Mn₆NiPdN₂ [No. 123]; r2SCAN meta-GGA; maximum magnetic moment on an individual atom 3.23 μ_B; magnetization 0.03 T; magnitude of the spin polarization at the Fermi level 2 %; energy by which FM order is favored over the best competing order -64 meV per magnetic atom
HfSi₂O₆ [No. 15], (100) face; r2SCAN meta-GGA; surface formation energy 1.12 J m⁻²
zirconium monoboride (ZrB) [No. 166]; r2SCAN meta-GGA; theoretical density 6.09 g/cm^3; energy above the convex hull of competing phases 35 meV atom⁻¹; cohesive energy Ec 6.70 eV atom⁻¹; DOS at the Fermi level 0.30 per eV per atom; vs expt.: ZrB (NaCl type, Fm-3m): density = 6.7 g/cm³ (X-ray)
cadmium tin diphosphide chalcopyrite; HSE06 hybrid DFT; cell volume per atom 25.5 Å^3/atom
beryllium sulphate (BeSO₄) [No. 82]; r2SCAN meta-GGA; theoretical density 2.50 g/cm^3; energy above the convex hull of competing phases -185 meV atom⁻¹; cohesive energy Ec 5.00 eV atom⁻¹; vs expt.: density = 2.5 g/cm³ (tetragonal, 298 K)
SnTe [Cmcm]; HSE06 hybrid DFT; calculated band gap 0.21 eV; vs expt.: SnTe (rock-salt, Fm-3m): band gap = 0.3 eV (0 K, direct)
ScSbTe₃ [No. 160]; r2SCAN meta-GGA; net magnetization 0.00 μB/atom
Sn₃Te₄ [No. 166]; rev-vdW-DF2; ΔEf -0.24 eV atom⁻¹